DFT results

AgZn3 in Pmmn, no. 59 / DFT-r2SCAN / (ρλ)_max (worst transport axis): 11.0 ×10⁻¹⁶ Ω m²
Sc6Pd5Sb in Cmmm, no. 65 / DFT-r2SCAN / (ρλ)_max (worst transport axis): 25.9 ×10⁻¹⁶ Ω m²
Cu4ZnAl3 in Pmma, no. 51 / DFT-r2SCAN / (ρλ)_max (worst transport axis): 14.3 ×10⁻¹⁶ Ω m²
Ba2CaAu3Sn4 in P-4m2, no. 115 / DFT-r2SCAN / (ρλ)_max (worst transport axis): 62.6 ×10⁻¹⁶ Ω m²
Sc3CuIn2 in P4/mmm, no. 123 / DFT-r2SCAN / (ρλ)_max (worst transport axis): 73.6 ×10⁻¹⁶ Ω m²
SrCuAl3 in I4mm, no. 107 / DFT-r2SCAN / (ρλ)_max (worst transport axis): 14.5 ×10⁻¹⁶ Ω m²
Y3MgAu4 in R-3m, no. 166 / DFT-r2SCAN / (ρλ)_max (worst transport axis): 19.6 ×10⁻¹⁶ Ω m²
Ni2Rh in Immm, no. 71 / DFT-r2SCAN / (ρλ)_max (worst transport axis): 10.5 ×10⁻¹⁶ Ω m² / transport spin polarisation: 30 %
Y3Mg3AuAl2 in P-62m, no. 189 / DFT-r2SCAN / (ρλ)_max (worst transport axis): 74.2 ×10⁻¹⁶ Ω m²
Ca2Ni2Ge in C2/c, no. 15 / DFT-r2SCAN / (ρλ)_max (worst transport axis): 40.9 ×10⁻¹⁶ Ω m²
La3Pd8Zn in R3m, no. 160 / DFT-r2SCAN / (ρλ)_max (worst transport axis): 38.8 ×10⁻¹⁶ Ω m²
Ca2YGa6 in P6/mmm, no. 191 / DFT-r2SCAN / (ρλ)_max (worst transport axis): 26.6 ×10⁻¹⁶ Ω m²
Sr2Ni2In in Immm, no. 71 / DFT-r2SCAN / (ρλ)_max (worst transport axis): 44.2 ×10⁻¹⁶ Ω m² / transport spin polarisation: -2 %
Sc5MgRh6 in Immm, no. 71 / DFT-r2SCAN / (ρλ)_max (worst transport axis): 21.4 ×10⁻¹⁶ Ω m²
Bi3GeS6 in Cmc2_1, no. 36 / r²SCAN+rVV10 / (ρλ)_max (worst transport axis): 55.3 ×10⁻¹⁶ Ω m²
In2Ga9Sn in P4/mmm, no. 123 / DFT-r2SCAN / (ρλ)_max (worst transport axis): 7.81 ×10⁻¹⁶ Ω m²
Sr2YCu4O8 in Cmmm, no. 65 / DFT-r2SCAN / (ρλ)_max (worst transport axis): 366 ×10⁻¹⁶ Ω m²
Sc2Mn3Si in C2 / DFT-r2SCAN / (ρλ)_max (worst transport axis): 67.9 ×10⁻¹⁶ Ω m²
CuAu4Al in Cmmm, no. 65 / DFT-r2SCAN / (ρλ)_max (worst transport axis): 11.8 ×10⁻¹⁶ Ω m²
TiPS in Immm, no. 71 / DFT-r2SCAN / (ρλ)_max (worst transport axis): 286 ×10⁻¹⁶ Ω m²
HfRuAl in Cmcm, no. 63 / DFT-r2SCAN / (ρλ)_max (worst transport axis): 18.4 ×10⁻¹⁶ Ω m²
Ti3PdN in I4/mcm, no. 140 / DFT-r2SCAN / (ρλ)_max (worst transport axis): 29.6 ×10⁻¹⁶ Ω m²
ScNbB4 in Immm, no. 71 / DFT-r2SCAN / (ρλ)_max (worst transport axis): 21.1 ×10⁻¹⁶ Ω m²
Au4GaGe in P4/mmm, no. 123 / DFT-r2SCAN / (ρλ)_max (worst transport axis): 9.67 ×10⁻¹⁶ Ω m²